First-principles data

Task: estimate the PBEsol on r²SCAN geometries result for Bi_Ta in a-TaB₂ (mean over sites) (remark: not checked against measurements; a learned potential made the glass; other atoms move most in some hops; only 2 sites gave a value; sites were chosen for an easy hop of the host's atom).
Answer: barrier to hop into a neighbouring Ta vacancy 1.00 eV

Task: estimate the PBEsol on r²SCAN geometries result for Sb_Ta in a-Ru₃₇Ta₃₇N₂₆ (mean over sites) (remark: not checked against measurements; a learned potential made the glass; some hops end in hardly any well; only 2 sites gave a value; sites were chosen for an easy hop of the host's atom).
Answer: barrier to hop into a neighbouring Ta vacancy 0.80 eV